Formula, Symmetry, System, Theory, Remark, Result
amorphous phase of In-Ga-Zn-O with 1:1:2 cation stoichiometry, -, "Zn atom (bonded to 4 O at 1.89 to 2.00 Å), non-defective cell, melt-quench realization 3", r²SCAN with semicore states, "such values missed their lab check; a learned potential made the glass; the sign means little, as η is near 1", QCC C_Q for Zn-67 15.6 MHz
amorphous Al2O3 with 7.2 OH per nm², -, "dicarbonyl(methylcyclopentadienyl)(nitrosyl)molybdenum adsorbed on a full inhibitor layer of aniline (bound by aniline + OH* → C6H6N* + H2O; 4.5 per nm²), 1.11 nm² cell", transition-state theory on r²SCAN+rVV10, not checked against measurements; one patch of a glass that a learned potential made; the slab has a lower form; with estimated vibrations, log10 of the first-order rate constant for molecular desorption in s⁻¹ at 150 °C 12.2
Mo(110) with one threefold-site O atom per two top-layer Mo atoms (2×1 periodicity), -, "surface O atom (bonded to 3 Mo, and to Ti of the adsorbate; 0.1 Å above the adsorbate-free surface's top heavy atom; one of 2 alike) beside the adsorbed product of the step Ti(NMe2)4 → Ti(NMe2)3* + NMe2*, areal coverage of 0.89 per square nanometer", r²SCAN+rVV10, the product may have lower forms, shortest O–Mo bond length 2.05 Å; longest O-Mo bond distance 2.17 Å; r(O_surf–Ti_ads) 2.09 Å
bare (-111) surface of monoclinic HfO2, -, "etch step PF3(g) → F (on 1 Hf) + PF2 (on 2 Hf and 1 O) (PF3 breaking its P-F bond), surface unit cell of 1.31 nm²", RPBE//r²SCAN+rVV10, not checked against measurements, reaction energy with the separated reactants as the zero of energy -0.17 eV
a single Mo adatom on W(110) with Ni in a quarter of its top layer, -, -, r²SCAN+rVV10, the added element's arrangement is assumed, "nearest W neighbor distance in the transition-state geometry of the most favorable hop 2.31 Å; Δz from the clean surface's topmost atom, at the saddle point of the hop with the lowest activation energy 1.86 Å; Bader charge at the saddle point of the lowest-barrier hop -0.02 e; magnitude of the adatom's Hirshfeld magnetic moment (spin only) at the easiest hop's transition state 0.00 μ_B"
cubic Y2O3, "Ia-3, no. 206", "interstitial Si atom, best-case growth conditions for incorporation, μ_Si = 0 eV with the elemental standard state as zero", r²SCAN with HSE06 band edges, a lower state may be missing; not checked against measurements, formation energy E_f of the defect with charge +2 for a Fermi level at the top of the valence band -3.90 eV; formation energy E_f of the defect with charge +1 for a Fermi level at the top of the valence band 0.57 eV; formation energy E_f of the defect with charge 0 for a Fermi level at the top of the valence band 4.52 eV; formation energy E_f of the defect with charge -1 for a Fermi level at the top of the valence band 9.32 eV; formation energy E_f of the defect with charge -2 for a Fermi level at the top of the valence band 14.15 eV
Au, -, monovacancy, DFT (PBEsol), this method missed its lab check, "relaxation volume -6.7 Å3; formation energy sensitivity to equibiaxial tensile strain in the (111) plane, ∂E_form/∂ε 46 meV/%; dE_f/dε (uniaxial stress ∥ [100], tensile ε > 0) 5 meV/%"
La on Hf's site in a stack of monoclinic HfO2(010) between Pt(111) electrodes, -, "2.3 Å from the electrode's outer plane at interface 1, at a site bonded to 7 O, 9.4×10¹³ per cm²", DFT (r2SCAN), one site in one model; includes another atom's leaving its site; not checked against measurements, defect formation energy at the Fermi energy of the electrode relative to double-hcp lanthanum and hcp hafnium 0.03 eV
surface-bound SiH2Cl2 on silicon-terminated TaSi2(10-12), -, -, rev-vdW-DF2, "some starts fell apart, so it may be short-lived", ΔZPE of adsorption -0.04 eV; adsorbate net charge from Bader charge analysis -0.70 e; Δφ on adsorption at 1.53 nm² per adsorbate 0.14 eV; top harmonic vibrational frequency of the adsorbed species 1473 cm^-1
the gas-phase dissociative ionization e⁻ + AlF3(CO) → AlF3 + CO⁺ + 2 e⁻, -, -, PBE0-D3(BJ)//ωB97X-D3(BJ), not checked against measurements, thermochemical onset at 0 K 14.62 eV
low-density amorphous InGaZnO4 (4.75 g/cm³), -, "O atom (bonded to 1 In, 1 Ga and 2 Zn; 2.87 Å from the defect) at an O vacancy (charge 0; the missing O was bonded to 1 In, 2 Ga and 1 Zn; nearest metals Ga at 1.6 Å, In at 2.1 Å, Ga at 2.2 Å, Zn at 2.5 Å and Ga at 2.9 Å)", DFT (r2SCAN), such values missed their lab check; a learned potential made the glass, ¹⁷O NMR quadrupolar coupling parameter C_Q 2.67 MHz; quadrupolar asymmetry 0.47
tetragonal MoSi2, "I4/mmm, no. 139", "suspended (110)-oriented film, 0.68 nm in thickness,, thickness: 3 atomic layers, adsorbate: H (ordered, top side only), coverage: 5.6 atoms/nm²", PBEsol on rescaled r²SCAN geometries, this method missed its lab check on elements' work functions, average work function of the top and bottom surfaces 4.75 eV
the reactant complex of the gas-phase protolysis NbBr5 + N2H4 → Nb(NH2NH)Br4 + HBr, -, singlet, ωB97X-D3(BJ), -, Nb–Br separation for the bond that undergoes scission in the reaction 2.47 Å; Mayer bond order for the niobium–bromine bond that undergoes cleavage in the reaction 1.12; H–N separation for the bond that undergoes scission in the reaction 1.02 Å; Mayer bond order for the hydrogen–nitrogen bond that undergoes cleavage in the reaction 0.98; Nb-N bond distance (bond that forms during the reaction) 2.35 Å; Mayer bond order of the Nb–N bond formed in the reaction 0.54
GaN, P63mc, "wurtzite structure, under a constant hydrostatic tension of 2 GPa, in tension along [0001], other stresses relaxed, stress and strain counted from the hydrostatic state", DFT (PBEsol), -, true stress in tension at 1% strain 3.34 GPa; true stress in tension at 2.5% strain 8.33 GPa; true stress in tension at 5% strain 16.2 GPa; true stress in tension at 7.5% strain 23.0 GPa; true stress in tension at 10% strain 28.2 GPa; true stress in tension at 12.5% strain 30.9 GPa
AlMe3 adsorbed on amorphous SiO2 with 4.1 OH per nm², -, "not dissociated, surface concentration 0.69E14 cm-2", RPA+rSE@PBEsol//r²SCAN+rVV10, "not checked against measurements; one small patch, and a learned potential made the glass; counts from the monomer, though the vapour can be largely dimers; the surface is metastable, as it has a lower form; at best metastable, as a reacted form is lower in r2SCAN+rVV10", "adsorption energy, defined as E(adsorbate/surface) − E(surface) − E(free adsorbate) -1.05 eV"
tetragonal (P4mm) KNbO3(001) sandwiched between IrO2-terminated SrIrO3(001) electrodes under short-circuit conditions, -, "17 cation planes thick, ending in KO, cubic perovskite SrIrO3 strained to fit the film, abrupt single-domain model, at the interface that the polarization points toward", r²SCAN+rVV10, not checked against measurements, "surface density of contacts between the film's K and the electrode's Ir 25.4 per nm²; minimum d(K–Ir) across the interface (film K, electrode Ir) 3.36 Å; mean separation of film K and electrode Ir atoms in contact across the interface 3.36 Å; surface density of contacts between the film's K and the electrode's Sr 6.3 per nm²; minimum d(K–Sr) across the interface (film K, electrode Sr) 3.83 Å; mean separation of film K and electrode Sr atoms in contact across the interface 3.83 Å"
"bare cubic TaN(100), distorted", -, "MoO2Cl2 adsorbed, 1.54 nm² cell", transition-state theory on r²SCAN+rVV10, not checked against measurements; the ideal slab's distortion is peculiar to this cell, "Arrhenius activation energy of molecular desorption at 250 °C 6.65 eV; log₁₀ of the Arrhenius prefactor for desorption of the intact molecule, in s⁻¹, at 250 °C 19.6; log10 of the first-order rate constant for molecular desorption in s⁻¹ at 150 °C -59.7; log10 of the first-order rate constant for molecular desorption in s⁻¹ at 250 °C -44.5; log10 of the first-order rate constant for molecular desorption in s⁻¹ at 350 °C -34.2; log10 of the first-order rate constant for molecular desorption in s⁻¹ at 450 °C -26.8"
gas-phase dissociative ionization e⁻ + ZrCl3(NHtBu) → ZrCl3⁺ + NHtBu + 2 e⁻, -, -, PBE0-D3(BJ)//ωB97X-D3(BJ), not checked against measurements, thermochemical onset at 0 K 11.90 eV
Cu, -, substitutional Ta, DFT (r2SCAN), the same calculation in PBEsol missed its lab check, "one third of the trace of the isotropic elastic dipole tensor, Tr(P)/3 (positive if the defect expands the lattice) 8.0 eV"
one extra H2O molecule (intact or dissociated into two OH groups) in amorphous In-Ga-Zn-O (In:Ga:Zn = 3:2:1), -, "at a site beside a void where it rests at charge 0 as two hydroxyls, with O bonded to Ga at 1.85 Å, In at 2.07 Å, and O bonded to Ga at 1.98 Å, In at 2.22 Å, In at 2.53 Å, Fermi level at the conduction band minimum, against water vapour", hybrid DFT (HSE06), "a learned potential made the glass; not checked against measurements, and a related check on crystals missed; without dispersion; one site in one model", energy required to form the defect in charge state 0 -0.48 eV
COS on hydroxylated anatase TiO2(001) with 4.7 terminal OH per nm², -, "not dissociated, surface concentration 0.78E14 cm-2", ωB97M-V//r²SCAN+rVV10, not checked against measurements; the real surface's reconstruction is left out, "adsorption energy, defined as E(adsorbate/surface) − E(surface) − E(free adsorbate) -0.44 eV"
COH* → CO* + H* on Co(0001), -, -, RPBE//rev-vdW-DF2, -, activation energy from the adsorbed reactant 1.10 eV
orthorhombic Ba2Pd, "Pnma, no. 62", "r2SCAN-relaxed structure, b < a < c", PBEsol + Boltzmann transport with a constant mean free path, the same calculation in r2SCAN missed its lab check; so anisotropic that a polycrystal's value can lie far from the mean, "295 K ordinary Hall coeff. (low field, B along a, − for electrons, + for holes) 7.72 ×10⁻¹⁰ m³/C; ordinary RH at 295 K (H ∥ b, low-field limit, negative if electron-like) 8.11 ×10⁻¹⁰ m³/C; ordinary part of the weak-field Hall coefficient at 295 K for H//c (RH < 0 if electron-like) 3.37 ×10⁻¹⁰ m³/C; direction-averaged ordinary low-field Hall coefficient RH at 295 K (negative for electrons) 6.40 ×10⁻¹⁰ m³/C"
"interstitial Al in PSG, P/Si = 0.125", -, "q = +2, EF = Eg/2 above the VBM, average of the lowest-energy sites of all cells", HSE06 on r²SCAN geometries, not checked against measurements; the glass is a bond-switching model; charge or spin leaves the guest in some cells, solution energy with a gas-phase Al atom as reference -2.83 eV
"Si(100)-(2×1), with one Cl on each dimer atom", -, "etch step (*Si)2SiCl2 → the surface without it + SiCl2(g) (SiCl2 leaving; once the site has reacted with 1 Cl2), 1.18 nm² cell", HSE06-D3(BJ)//r²SCAN+rVV10, r2SCAN+rVV10 missed its lab check on barriers; includes the strain of a crowded layer, activation energy 1.48 eV; reverse barrier height referenced to the adsorbed products 0.11 eV; overall barrier including desorption (largest rise from any state to a later one) 1.76 eV
hexagonal YNiIn, "P-62m, no. 189", at the r2SCAN equilibrium geometry, LAK, -, "a-axis ρ₀λ figure of merit in the constant-mean-free-path approximation 18.7 ×10⁻¹⁶ Ω m²; ρ₀λ product along c (constant mean free path approximation) 8.97 ×10⁻¹⁶ Ω m²; resistivity scaling figure of merit ρλ (constant-λ approximation, from orientation-averaged σ) 13.7 ×10⁻¹⁶ Ω m²"
gas-phase reaction S(OMe)2 → S(OMe) + OMe, -, -, a collision-limit estimate on ωB97M(2)//PBE0-D3(BJ), not checked against measurements, log10 of the upper-bound first-order rate constant (s⁻¹) in the high-pressure limit at 200 °C -10.7; log10 of the upper-bound first-order rate constant (s⁻¹) in the high-pressure limit at 300 °C -5.5; log10 of the upper-bound first-order rate constant (s⁻¹) in the high-pressure limit at 400 °C -1.9
orthorhombic TiSi2, "Fddd, no. 70", "suspended (001)-oriented film, 1.7 nm in thickness,, cell axes a, b, c in order of increasing length, atomic layers: 8, adsorbate: ordered atomic F on the top side, areal density: 5.1 atoms/nm²", DFT (r2SCAN), -, density of states at the Fermi energy per conductor atom 0.340 states/(eV atom)
single Mg adatom on a free-standing pristine 1T-PtSe2 monolayer, -, at its adsorption site, r²SCAN+rVV10, -, Mg Bader charge 1.35 e; Hirshfeld moment on Mg 0.00 μ_B; total magnetic moment 0 μ_B; minimum Mg–Se separation 2.56 Å
WN, Pm-3m, "Ag on N's site, rich limits set by the pure elements or spontaneous vacancies, ignoring other compounds", DFT (r2SCAN), not checked against measurements, "defect formation energy of dissolved Ag, W-rich chemical potentials, bulk Ag reference 4.49 eV; defect formation energy of dissolved Ag, N-rich chemical potentials, bulk Ag reference 5.45 eV"
AlH(acac) adsorbed on Al-terminated RuAl(100), -, acac: acetylacetonate, optB88-vdW//rev-vdW-DF2, the same calculation in rev-vdW-DF2 missed its lab check, "formation energy relative to Al(s), CH4(g), H2O(g) and H2(g) 1.33 eV"
amorphous In-Ga-Zn oxide (In:Ga:Zn = 1:1:4), -, "Ga atom (neighbours O at 1.84, 1.84 and 1.87 Å; H at 1.61 Å; nearest metal Zn at 3.19 Å; 1.61 Å from the defect) at an O vacancy holding two H (charge 0; as two H on metals; the missing O was bonded to 2 Ga and 1 Zn; nearest metals Zn at 1.9 Å, Ga at 1.9 Å, Ga at 2.1 Å, Ga at 3.0 Å and Ga at 3.1 Å)", DFT (r2SCAN), such values missed their lab check; a learned potential made the glass; includes a lasting rearrangement of the glass, nuclear quadrupole coupling constant C_Q of ⁷¹Ga -7.7 MHz; quadrupolar asymmetry 0.45